DFT results

DFT (PBEsol) run on Br1 H1 Li6 S2 [C2], constrained to the Li6S2HI lattice finished: calculated lowest direct band-gap energy E_dir = 3.753 eV